DFT results

EtSH adsorbed on amorphous SiO2 with 4.1 Si-CH3 per nm² (coverage 0.69 per nm², intact) was studied in r²SCAN+rVV10 (remark: one small patch, and a learned potential made the glass), where its smallest interatomic distance between non-bonded adsorbate S and surface H atoms equals 2.85 Å. EtSH adsorbed on diamond(100)-(2×1), with one H on each dimer atom (molecular adsorbate, areal density 0.99 nm⁻²) was studied in r²SCAN+rVV10, where its smallest interatomic distance between non-bonded adsorbate S and surface H atoms equals 2.90 Å.